Computed values

According to DFT-HSE06, a B_N-B_N pair in hexagonal BN (at the measured lattice, charge -1, spin 1/2, about Cs symmetry, nucleus: B with 2 N at 1.43 to 1.44 Å and 1 B at 1.60 Å, 1.6 Å from the atom with the most spin, mean of 2 alike) has a CQ(¹¹B) of 4.23 MHz, a η_EFG of 0.33, an atomic spin population (Voronoi partitioning) of 0.067 electrons, a spin-up minus spin-down s occupation in the atom's PAW sphere of 0.004 electrons and an integrated p spin density inside the atomic PAW sphere of 0.031 electrons.